{"compound": "Zr2Al", "space_group": "I4/mcm", "system": "neutral carbon at an interstitial site, 24 atoms/cell", "method": "LDA", "density of states within about 0.4 eV of the Fermi level [states/eV per atom]": 0.994}